Compound; System; Method; Remark; Result
α-cristobalite SiO2(101) with a single-silanol density of 4.9 nm⁻²; "reaction Sn-O-H* + SiMe3(NMe2) → Sn-O-SiMe3* + HNMe2 (next cycle's ligand exchange; following O-H* + SnCl4 → O-SnCl3* + HCl and then O-SnCl3* + H2O → O-SnCl2(OH)* + HCl and then O-SnCl2(OH)* + H2O → O-SnCl(OH)2* + HCl and then O-SnCl(OH)2* + H2O → O-Sn(OH)3* + HCl; the grafted Sn is bonded to one O and one OH of the surface), 1.63 nm² cell"; RPBE//r2SCAN+rVV10; "not checked against measurements; includes a rearrangement of the surface; other bonds change too; the reference surface relaxed to a lower form; the starting fragment isn't quite the equation's"; adsorption energy before reaction (negative if bound) 0.40 eV
Ge(111), with one H on each top Ge atom; etch step (*Ge)GeHF2 + HF(g) → *GeH + GeHF3(g) (HF breaking the last Ge-Ge back bond), 1.25 nm² cell; HSE06-D3(BJ)//r2SCAN+rVV10; not checked against measurements; "adsorption energy before reaction (negative if bound) -0.34 eV; reaction energy (from the separated reactants to the separated products) 0.24 eV; reaction energy (from the separated reactants to the adsorbed products, before desorption) 0.00 eV; desorption energy of the gaseous product 0.24 eV"